Crystal, Space group, Case, Method, Result
RhBi2, "Fm-3m, no. 225", spin-orbit: if heavy, "Eliashberg theory (on r2SCAN's linear response, with PBEsol's spin-orbit correction)", "Tc (iso. Eliashberg, r2SCAN, incl. any SOC correction) 3.5 K; Tc (anisotropic Eliashberg, r2SCAN, any SOC correction included) 3.7 K; EPC constant λ (r2SCAN, SOC-corrected where applicable) 0.77; r2SCAN logarithmically averaged phonon energy ħω_log, with the spin-orbit coupling correction if any 9.3 meV; electronic heat capacity coefficient calculated with r2SCAN, after any correction for spin-orbit interaction 8.55 mJ/(mol K²); intrinsic London penetration depth from r²SCAN, with any correction for spin-orbit coupling 50 nm"
MoTc2Si, "P4/mmm, no. 123", spin-orbit: if heavy, isotropic Eliashberg theory in r2SCAN, "Tc (iso. Eliashberg, r2SCAN, incl. any SOC correction) 1.0 K"
Pd3Tl2S2, R-3m, spin-orbit: if heavy, "Eliashberg theory (on r2SCAN's linear response, with PBEsol's spin-orbit correction)", "Tc (iso. Eliashberg, r2SCAN, incl. any SOC correction) 0.2 K; Tc (anisotropic Eliashberg, r2SCAN, any SOC correction included) 0.3 K; EPC constant λ (r2SCAN, SOC-corrected where applicable) 0.43; r2SCAN logarithmically averaged phonon energy ħω_log, with the spin-orbit coupling correction if any 8.5 meV; electronic heat capacity coefficient calculated with r2SCAN, after any correction for spin-orbit interaction 10.77 mJ/(mol K²); intrinsic London penetration depth from r²SCAN, with any correction for spin-orbit coupling 92 nm"
Sc3Rh4Al, "P4/nmm, no. 129", -, isotropic Eliashberg theory in r2SCAN, "Tc (iso. Eliashberg, r2SCAN, incl. any SOC correction) 0.0 K"
YZr2N3, "P-3m1, no. 164", spin-orbit: if heavy, isotropic Eliashberg theory in r2SCAN, "Tc (iso. Eliashberg, r2SCAN, incl. any SOC correction) 8.8 K"